- amorphous Al2O3 with 7.2 F per nm², surface Al atom (bonded to F and 3 O, and to C of the adsorbate; 1.4 Å below the adsorbate-free surface's top heavy atom) beside intact adsorbed AlEt3, coverage 0.90 per nm²: r²SCAN ΔSCF on r²SCAN+rVV10 geometries (remark: its lab check passed, but had no case like this; one small patch, and a learned potential made the glass; the surface is metastable, as it has a lower form; partly dissociated, with a bond stretched by over 18%; its calibration, in a metal, may not carry over; a bond of the surface opens) Al 2p3/2 core-electron binding energy (CEBE) from the adsorbate-free substrate's vacuum level on a scale anchored to one measured line 80.87 eV